{"compound": "BaV₂O₅", "space_group": "C2/m, #12", "method": "PBEsol", "magnetic moment [μB per atom]": 0.17}
{"compound": "Ag₂HfSO₆", "space_group": "R3, #146", "method": "PBEsol", "onset energy of strong light absorption (abs. coeff. 10/μm) [eV]": 2.676, "optical reflectance for 589 nm light [%]": 18.30, "refractive index at a wavelength of 589 nm": 2.475, "absorption index k at 589 nm": 0.201, "refractive index at a wavelength of 193 nm": 2.143, "absorption index k at 193 nm": 0.886}
{"compound": "Mg2Zn2TeS3", "space_group": "Cm", "method": "PBEsol", "m_e* [m₀]": 0.17}
{"compound": "Sb₃S₃O₂", "space_group": "I4/mmm, #139", "method": "rev-vdW-DF2", "mean atomic volume [Å3/atom]": 19.1}
{"compound": "Lu₈AsPS₄", "space_group": "Amm2, #38", "method": "PBEsol", "mean atomic volume [Å3/atom]": 20.5}
{"compound": "Ni₃Sn₂Sb", "space_group": "P4/mmm, #123", "method": "PBEsol", "mean atomic volume [Å3/atom]": 16.1}
{"compound": "Mg₃YTe₄", "space_group": "Cmmm, #65", "method": "PBEsol", "DOS within ~0.2 eV of E_F [states/eV per atom]": 0.368}
{"compound": "Mn₂Pt₃Zn", "space_group": "P3̄m1, #164", "system": "on the lattice of Mn2Co3Zn", "method": "r2SCAN", "DOS within ~0.4 eV of E_F [states/eV per atom]": 0.432, "spin polarisation of the electronic states near the Fermi level [%]": -33.95, "max. atomic spin moment m_s [μB]": 3.826}
{"compound": "ScTiRuIn", "space_group": "P4mm, #99", "method": "BEEF-vdW", "remark": "without LO-TO splitting", "highest phonon wavenumber at q = 0 (without LO–TO splitting) [cm⁻¹]": 284}
{"compound": "Y₄Pt₃Ga", "space_group": "Pmm2, #25", "system": "+2% biaxial strain in the (001) plane, other dimensions held", "method": "HISS+SOC", "theoretical VBM–CBM gap [eV]": 0.00}
{"compound": "Hf₂MnPt₉", "space_group": "I4/mmm, #139", "method": "PET-OMat-S (machine-learned potential)", "remark": "not the ground state", "bulk elastic modulus [GPa]": 222}
{"compound": "Pt7Ni5", "space_group": "Pmm2", "method": "PBEsol", "minimum optical phonon frequency ω_min at the Γ point (imaginary modes negative) [cm⁻¹]": 69.99}